Simulation summary

Task: estimate the GGA-PBEsol result for the band of the rock of CH3 bonded to Al (mixed with the motion of the slab's own bonds; the higher in wavenumber of 2 such; 2 modes per cell) at the reacting site after the step Hf-O-H* + AlMe3 → Hf-O-AlMe2* + CH4 (earlier: HfCl4 binds at O-H and loses Cl as HCl, then H2O replaces the grafted group's Cl with OH, releasing HCl (three times)) on α-cristobalite SiO2(101) surface with 4.9 single silanol groups per nm² (cell area 1.6 nm²) (remark: not checked against measurements; the product may have lower forms; less sure, as it couples to atoms that were held; rough, from few k-points).
Answer: infrared intensity per cell, sum of the two in-plane polarizations 250 km/mol

Q: What does rev-vdW-DF2 give for the band of the scissor of BH2 bonded to two Si (one mode per cell) at the reacting site after the step BH3(g) → BH2* + H* (at neighbouring atoms of two dimers in one row (bare Si and bare Si)) on otherwise H-covered Si(001)-2×1 (2.4 nm² cell) (remark: not checked against measurements; the product may have lower forms)?
A: The IIR per cell (E ⊥ surface) is 6.5 km/mol.

Task: estimate the r2SCAN+rVV10 result for the band of the antisymmetric N-H stretch of hydrogen-bonded NH2 bonded to Si (4 modes per cell) at the reacting site before the step N-H* + Hf(NMe2)4 → N-Hf(NMe2)3* + HNMe2 on β-Si3N4(10-10) with NH2 and NH coverages of 4.5 and 4.5 nm⁻² (cell area 1.3 nm²) (remark: not checked against measurements).
Answer: IIR per cell (E ⊥ surface) 0.1 km/mol